DFT results

Within scalar-relativistic LDA, an isolated S⁰–Ge⁰ atom pair (lowest electronic state found, relative to the separate atoms) (remark: not checked against measurements) is found to have an E$_{int}$ at R = 1.1 Å of 47.80 eV, an E$_{int}$ at R = 1.2 Å of 28.84 eV, an E$_{int}$ at R = 1.3 Å of 15.80 eV, an E$_{int}$ at R = 1.4 Å of 6.993 eV, an E$_{int}$ at R = 1.5 Å of 1.190 eV and an E$_{int}$ at R = 1.6 Å of -2.513 eV.

Within r²SCAN+rVV10, the removal of one surface atom as GaCl3(g) on Cl adsorbed on clean GaAs(110), coverage 4.4 nm⁻² (1.35 nm² cell) (remark: not checked against measurements; a rebuilt layer, which a real surface needn't reach; an upper bound) is found to have an E$_{removal}$ (easiest site found, any ligands from the surface) of 3.29 eV.

aqueous-phase [TeF$_4$(H$_2$O)] (square pyramidal, singlet) was studied in ωB97M-V/SMD//B3LYP-D4 with 12 explicit outer waters, where its combined IAO charge of all outer-sphere H2O molecules equals 0.15 e.

An O atom (bonded to 4 Al at 1.89 to 2.03 Å; 3.9 Å into the amorphous Al2O3 from the electrode's outer plane) in a stack of amorphous Al2O3 between TiN(001) electrodes was studied in r²SCAN ΔSCF (remark: atoms' shifts narrowly missed their lab check; one small model of the interface; the stack has a lower, rebuilt form; the shift's zero is unsure by a few tenths of an eV), where its O 1s CLS vs. mean BE in a-Al$_2$O$_3$ at 3–5.5 Å from the metal equals 0.12 eV.

the gas-phase dissociative ionization e⁻ + InHEt2 → InEt2 + H⁺ + 2 e⁻ was studied in r²SCAN-D4//ωB97X-D3(BJ) (remark: not checked against measurements), where its 0 K thermochemical threshold energy equals 16.45 eV.

wz-AlN with a cation-site Gd concentration of 25% (stress-free, one quasi-random Al36Gd12N48 cell, single domain) was studied in r2SCAN (remark: not checked against measurements), where its elastic tensor component C$_{11}$ equals 278 GPa, its elastic tensor component C$_{12}$ equals 126 GPa, its elastic tensor component C$_{13}$ equals 113 GPa, its elastic tensor component C$_{33}$ equals 271 GPa and its elastic tensor component C$_{44}$ equals 81 GPa.

O interstitial in amorphous In-Ga-O (In:Ga = 1:2) (at a site where it rests at charge 0 as a peroxide ion, with O bonded to Ga at 1.95 Å, In at 2.36 Å, and O bonded to Ga at 1.91 Å, In at 2.17 Å, Fermi level at the conduction band minimum, against ½O2) was studied in HSE06 (relaxed in HSE06) (remark: a learned potential made the glass; not checked against measurements, and a related check on crystals missed; one site in one model; includes a lasting rearrangement of the glass), where its ΔE$_f$ (charge -1) equals 0.08 eV and its ΔE$_f$ (charge -2) equals -1.43 eV.

Ba-substituted perovskite SrTiO$_3$ (1 Ba on Sr sites per 4 formula units) ((111) film clamped to the lattice of SrRuO3, space group Pm, pseudocubic axes a ≤ b ≤ c) was studied in r²SCAN+rVV10 (remark: not checked against measurements; functionals disagree on how polar it is; for one orientation of the dopants; the cell is polar, so this may be a frozen ferroelectric's response; omits the quantum motion that keeps real SrTiO3 non-polar; includes local shifts around the defects), where its point-charge polarization with formal ionic charges equals 13.2 μC cm⁻².

a shorted capacitor of wurtzite Al0.75Y0.25N (0001) between Si-ended NiSi2(111) electrodes (8 cation planes thick, ordered alloy with zigzag chains of the rarer cation, fluorite-type NiSi2 strained to fit the film, abrupt single-domain model, at the interface that the polarization points toward) was studied in r²SCAN+rVV10 (remark: not checked against measurements), where its 2D density of Y(film)···Ni(electrode) close contacts equals 2.7 per nm², its minimum distance between Y in the film and Ni in the electrode equals 3.19 angstrom and its avg. contact length, film Y to electrode Ni equals 3.19 angstrom.

Within RPBE on rescaled r²SCAN geometries, a free-standing 0.99 nm diameter [10-10] nanowire of TaN (tantalum(III) nitride) (P$\bar{6}$m2) (36 atoms per repeat, as Ta18N18, 300 K, current along the wire) (remark: not checked against measurements; another spin state competes) is found to have a ballistic-limit conductance (chemical potential shift Δμ = -0.2 eV) of 3.50 G₀, a ballistic-limit conductance (chemical potential shift Δμ = -0.1 eV) of 1.93 G₀, a ballistic-limit conductance (chemical potential shift Δμ = +0.1 eV) of 2.41 G₀ and a ballistic-limit conductance (chemical potential shift Δμ = +0.2 eV) of 2.64 G₀.

Interstitial N in 4H-SiC (P63mc) was studied in r2SCAN (remark: this charge state isn't settled), where its nearest-neighbor N-C distance (charge state +1) equals 1.33 angstrom.

a homonuclear pair of neutral phosphorus atoms in isolation (lowest electronic state found, relative to the separate atoms) was studied in scalar-relativistic MP2 (remark: not checked against measurements), where its E$_{int}$ at R = 0.9 Å equals 91.74 eV, its E$_{int}$ at R = 1 Å equals 61.61 eV, its E$_{int}$ at R = 1.1 Å equals 39.78 eV, its E$_{int}$ at R = 1.2 Å equals 23.82 eV, its E$_{int}$ at R = 1.3 Å equals 12.67 eV and its E$_{int}$ at R = 1.4 Å equals 5.238 eV.